Calculated properties

crystal  space group  case  functional  result
K2TlInO4  P2/m  Cd substituting for Tl, 1 in 6  r²SCAN  cell parameter a 5.851 Å; cell parameter along the b axis 3.372 Å; lattice parameter c 6.400 Å; mean distance between the dopant and its 6 nearest neighbours 2.304 Å; volume change per atom -0.318 %
orthorhombic In$_{7}$GaP$_{4}$As$_{4}$  No. 25  -  r²SCAN  cell parameter a 8.411 Å; cell parameter along the b axis 8.425 Å; lattice parameter c 5.944 Å